compound, symmetry, system, functional, remark, result, observed
BeCdSn2P4, I-4, -, DFT (r2SCAN), -, bulk modulus B 72 GPa, -
tetragonal ZrOS, P4/nmm, -, r2SCAN+rVV10, -, "lattice thermal conductivity along the a axis at 300 K from the Boltzmann transport equation with r2SCAN 20.90 W/(m·K); κph(300 K) parallel to b from the Peierls–Boltzmann equation at the r²SCAN level 20.90 W/(m·K); phonon thermal conductivity along the c axis at 300 K from r2SCAN Boltzmann transport calculations 11.82 W/(m·K); phonon mean free path at 50% cumulative lattice thermal conductivity at 300 K (BTE, r2SCAN) 20.4 nm; direction-averaged phonon thermal conductivity of the isotopically pure crystal at 300 K from the Boltzmann transport equation with r2SCAN 18.38 W/(m·K); fractional four-phonon contribution to the inverse lifetime of heat-carrying phonons at 300 K from Boltzmann transport theory at the r2SCAN level 3.4 %", -
B3 MgS, -, -, GW (G₀W₀@r2SCAN), -, theoretical E_gap 5.5 eV, -
TbHTe, P-6m2, "carriers: holes, per-atom: 0.1", DFT (r2SCAN), -, "superconducting Tc at 0.1 holes/atom (r2SCAN) 7.5 K; Tc (anisotropic, r2SCAN, 0.1 holes/atom) 7.7 K; λ (r2SCAN, 0.1 holes/atom) 0.79; logarithmic average frequency of the Eliashberg function α²F(ω) from r2SCAN with 0.1 doped holes per atom 17.3 meV", -
ordered ZnTe0.5S0.5, Cm, -, r2SCAN's bands fitted to HSE06's (with spin-orbit coupling), -, Eg of the adopted band structure in HSE06 with spin-orbit interaction 2.06 eV, -
Ca3Ir4Ge4, I-43m, -, DFT (r2SCAN), -, modulus of elasticity in shear 45 GPa; Young's modulus 121 GPa, -
CaHgSi2P4, I-4, -, r2SCANh, -, magnetic moment 0.0 μ_B/atom, -
AlZr3N2, P63/mmc, -, DFT (r2SCAN), -, magnetic moment 0.0 μ_B/atom, -
Lu6WO12, R-3, -, DD-r2SCANH with spin-orbit coupling, -, minimum direct energy gap less the fundamental gap with the dielectric-dependent hybrid DD-r²SCANH 0.07 eV, -
BaPt2O6, P-31m, -, DFT (r2SCAN), -, bulk modulus B 96 GPa, -
Ba3ZnO4, R-3c, -, r2SCANh, -, cell volume per atom 19 Å3/atom, -
Fe5Pt4, I4/mmm, -, DFT (r2SCAN), -, "Ep,mid/Ep,max of the three principal plasma energies 0.89; fraction of incident solar radiation absorbed by a flat surface 35 %; visible light transmittance of a film 10 nm thick 17 %; Q_LSP (−ε′/ε″) at 633 nm 0.11; 633 nm reflectivity 61 %; polarization-dependent reflectance difference (633 nm) 1 points", -
CaHgSn, P63mc, -, r2SCAN+rVV10, -, cell volume per atom 26 Å3/atom, -
In4SnTe8, R3m, -, HSEsol, -, cell volume per atom 33 Å3/atom, -
Y6TeO12, R-3, -, DFT (r2SCAN), -, "lattice thermal conductivity along the a axis at 300 K from the Boltzmann transport equation with r2SCAN 5.83 W/(m·K); κph(300 K) parallel to b from the Peierls–Boltzmann equation at the r²SCAN level 5.83 W/(m·K); phonon thermal conductivity along the c axis at 300 K from r2SCAN Boltzmann transport calculations 7.58 W/(m·K); phonon mean free path at 50% cumulative lattice thermal conductivity at 300 K (BTE, r2SCAN) 48.7 nm; direction-averaged phonon thermal conductivity of the isotopically pure crystal at 300 K from the Boltzmann transport equation with r2SCAN 6.42 W/(m·K); fractional four-phonon contribution to the inverse lifetime of heat-carrying phonons at 300 K from Boltzmann transport theory at the r2SCAN level 6.0 %", -
SrBiO2I, Cmcm, -, phonons at Γ and the response to a field (r2SCAN+rVV10), -, static permittivity entered in the AMSET transport calculation 12.1; effective polar optical phonon energy ħω_po 32 meV, -
Pt3Au2, R-3m, -, DFT (r2SCAN), the magnetic order is undecided, site magnetic moment (max.) 0.42 μ_B; net magnetization 0.13 T; magnitude of the spin polarisation P at the Fermi energy 8 %; FM stabilisation energy against the most favourable competing order 0.0 meV per magnetic atom, -
Fe5Al8, I-43m, gap: HSE06, "r2SCAN, with independent particles", -, film thickness required to reach an optical density of 3 at 193 nm 39 nm; film n at 193 nm 1.38; film extinction coefficient at 193 nm 2.79, -
YFe5Si3, P4/mmm, -, "r2SCAN, with independent particles", -, film extinction coefficient at 193 nm 1.87; film n at 193 nm 1.98; film thickness required to reach an optical density of 3 at 193 nm 57 nm, -
ScZr2N3, Immm, -, DFT (r2SCAN), -, formation enthalpy -2.1 eV atom⁻¹, -
Pd5AlSb, Pnma, -, "r2SCAN, with independent particles", -, film extinction coefficient at 365 nm 2.40; film n at 365 nm 1.79, -
gamma-Ca2GeO4, -, -, r2SCAN+rVV10, -, "lattice thermal conductivity along the a axis at 300 K from the Boltzmann transport equation with r2SCAN 5.57 W/(m·K); κph(300 K) parallel to b from the Peierls–Boltzmann equation at the r²SCAN level 8.66 W/(m·K); phonon thermal conductivity along the c axis at 300 K from r2SCAN Boltzmann transport calculations 8.76 W/(m·K); phonon mean free path at 50% cumulative lattice thermal conductivity at 300 K (BTE, r2SCAN) 54.7 nm; direction-averaged phonon thermal conductivity of the isotopically pure crystal at 300 K from the Boltzmann transport equation with r2SCAN 7.82 W/(m·K); fractional four-phonon contribution to the inverse lifetime of heat-carrying phonons at 300 K from Boltzmann transport theory at the r2SCAN level 3.3 %", "Ca2GeO4 (cunyite, Pnma): thermal conductivity 0.03 W/(cm K) (298 K, Cr4+-doped laser crystal)"
In6WO12, R-3, -, r2SCANh, -, formation enthalpy -1.9 eV atom⁻¹, -
Cu2Sb(001) slab, P4/nmm, -, DFT (PBEsol), -, surface energy 0.6 J m⁻², -
Bi4MgTe7, P-3m1, -, HSE06+D3, -, theoretical E_gap 0.8 eV, -
PdAg5, Cmmm, -, "r2SCAN, with independent particles", -, film extinction coefficient at 193 nm 1.20; film n at 193 nm 1.17; film thickness required to reach an optical density of 3 at 193 nm 92 nm, -
PtS2, R-3m, -, r2SCAN+rVV10, -, D_calc 7.23 g/cm3; energy relative to competing phases 9 meV per atom; cohesive energy (E_coh) 4.53 eV atom⁻¹, "PtS2 (P-3m1): cohesive energy 4.25 eV per atom (heats of formation); PtS2 (hexagonal, P-3m1): density 7.66 g/cm³ (powder)"
ZnWN2, P63/mmc, -, Boltzmann equation in r2SCAN, -, "relative coherence contribution to the lattice thermal conductivity at 300 K (BTE, r2SCAN) 1.02 %; lattice thermal conductivity anisotropy ratio κ_max/κ_min at 300 K (BTE, r2SCAN) 3.17; lattice thermal conductivity along the least conductive direction at 300 K (BTE, r2SCAN) 7.06 W/(m·K); average phonon linewidth-to-frequency ratio at 300 K from the Boltzmann transport equation with r2SCAN 1.25 %; directionally averaged lattice thermal conductivity κL at 300 K from the r2SCAN phonon BTE 17.26 W/(m·K); direction-averaged κL (r2SCAN, 300 K, 50 nm grains) 11.5 W/(m·K)", -
alpha-SrAl2O4, -, -, DFT (r2SCAN), -, formation enthalpy -3.3 eV atom⁻¹, "formation enthalpy -2338.9 kJ/mol, or -3.463 eV/atom (298 K)"
Al2SbAs, P-4m2, (113) surface, r2SCAN+rVV10, -, surface energy 0.9 J m⁻², -
TiGe2, Cmcm, (041) surface, DFT (r2SCAN), -, WF 4.7 eV, -
Mn3Au11(20-1) slab, C2/m, -, DFT (r2SCAN), -, WF 4.7 eV, -